First-principles data

With DFT (LDA), we obtain for zinc-blende-type AlN alloyed with Hf, with cation-site fractions of 18.8% Hf and 6.25% compensating vacancies (fully relaxed, single Al36Hf9N48 SQS) (remark: not checked against measurements) a total energy relative to the wurtzite structure of 90.7 meV per formula unit.